DFT results

Within DD-PBE0 on HSE06 geometries, a Sn substitutional on As in zincblende AsGa (charge 0, spin 1/2, about C1 symmetry, nucleus: Ga with 3 As at 2.43 to 2.45 Å and 1 Sn at 2.65 Å, 2.65 Å from the atom with the most spin) (remark: probably depends on the cell's size; sensitive to the k-mesh; the isotropic part lacks core polarization) is found to have an A_iso(⁶⁹Ga) of 54.4 MHz and a b(⁶⁹Ga) (axial hf term, A∥ = a + 2b) of 34.8 MHz. Within hybrid DFT (HSE06), a Cd substitutional on Ga complexed with a Si substitutional on Ga in wurtzite GaN in #186 (charge +1, spin 1/2, about C1 symmetry, nucleus: Ga with 4 N at 1.93 to 1.95 Å, 1.95 Å from the atom with the most spin, the higher in isotropic coupling's size of 2 such) (remark: the isotropic part lacks core polarization) is found to have an A_iso(⁶⁹Ga) of -86.2 MHz and a b(⁶⁹Ga) (axial hf term, A∥ = a + 2b) of 1.23 MHz. Within PBEsol on HSE06 geometries, a Ru substitutional on Ga in zincblende GaP (charge -1, spin 1, about C3v symmetry, nucleus: Ga with 4 P at 2.34 to 2.37 Å, 3.85 Å from the atom with the most spin, mean of 6 alike) (remark: the ground state is unsure; the isotropic part lacks core polarization) is found to have an A_iso(⁶⁹Ga) of 74.4 MHz and a b(⁶⁹Ga) (axial hf term, A∥ = a + 2b) of 2.43 MHz. Fe on Ga's site next to N on O's site in β-Ga2O3 in C2/m (charge +1, spin 5/2, on the Ga site with 6 O at a mean 2.00 Å and the O site with 3 Ga at a mean 1.87 Å, about Cs symmetry, nucleus: Ga with 3 O at 1.83 to 1.86 Å and 1 N at 1.96 Å, 3.39 Å from the atom with the most spin, mean of 2 alike) was studied in r²SCAN on HSE06 geometries (remark: the isotropic part lacks core polarization; in a test radical the isotropic part was over 25% off the all-electron value), where its A_iso(⁶⁹Ga) equals 3.99 MHz and its b(⁶⁹Ga) (axial hf term, A∥ = a + 2b) equals 0.60 MHz. Within r²SCAN on HSE06 geometries, a Hf substitutional on In complexed with a Li substitutional on Zn in GaInO4Zn in #10 (Ga and Zn ordered in rows, charge +1, spin 1/2, on the In site with 6 O at a mean 2.19 Å, about C1 symmetry, nucleus: Ga with 5 O at 1.86 to 2.11 Å, 1.97 Å from the atom with the most spin, the lower in isotropic coupling's size of 2 such) (remark: the isotropic part lacks core polarization; in a test radical the isotropic part was over 25% off the all-electron value) is found to have an A_iso(⁶⁹Ga) of -59.8 MHz and a b(⁶⁹Ga) (axial hf term, A∥ = a + 2b) of -1.15 MHz. Within hybrid DFT (HSE06), Ga on Hf's site next to a vacancy of O in HfZrO4 in Pc (polar orthorhombic phase, Hf and Zr in alternate (001) planes, charge -2, spin 1/2, on the O site with 2 Hf and 1 Zr at a mean 2.11 Å, about C1 symmetry, nucleus: Ga with 2 O at 1.97 to 2.04 Å, part of the defect, 3.05 Å from the atom with the most spin) (remark: the isotropic part lacks core polarization) is found to have an A_iso(⁶⁹Ga) of 669 MHz and a b(⁶⁹Ga) (axial hf term, A∥ = a + 2b) of 54.6 MHz.